Computed values

| Compound | Functional | Remark | Result |
|---|---|---|---|
| a-Al2O3 covered by Bi3Mn | r2SCAN with HSE06 band edges | a learned potential made the glass; doubtful | barrier height ΦBp 4.008 eV |
| a-HfO2 covered by largely disordered IrTl, with 4.5 O/nm² at the interface | r2SCAN with HSE06 band edges | a learned potential made the glass; doubtful | barrier height ΦBp 2.857 eV |
| crystalline HfMoN2 on amorphous Al2O3 with 7 O/nm² between them | r2SCAN with HSE06 band edges | a learned potential made the glass; doubtful | barrier height ΦBp 2.836 eV |
| amorphous Hf2La2O7 on 4H-SiC | r2SCAN with hybrid band edges | a learned potential made the glass | valence band offset (VBO, barrier for holes) 2.034 eV |